Computed values

formula & symmetry & case & theory & result & measured \\
\hline
h-boron nitride & #194 & under uniaxial strain of +1% in the [1-100] direction & HSE06 & calculated band gap 4.74 eV & unstrained BN (hexagonal (α-BN), P63/mmc): band gap = 6.0 eV (approximate) \\
orthorhombic LaRuIrAsP & #44 & - & HSE06 & electronic DOS in a window of about ±0.4 eV centered on the Fermi energy 0.340 states/eV per atom & - \\
hexagonal NiWAs2 & #194 & at the lattice parameters of NiWP2 & PET-OMat-S (machine-learned potential) & bulk modulus B 297 GPa & - \\
monoclinic Cu3Al5 & #12 & P = 16 GPa & optB86b-vdW & electronic DOS in a window of about ±0.2 eV centered on the Fermi energy 0.309 states/eV per atom & - \\